WP (space group P63/mmc) was studied in PET-OMat-S (machine-learned potential), where its ΔE relative to the WC-type structure equals 97.61 meV per atom.
NaCl-type tungsten mononitride was studied in r²SCAN (remark: doubtful: it includes the strain energy of another functional's geometry), where its ΔE relative to the WC-type structure equals 455.7 meV per atom.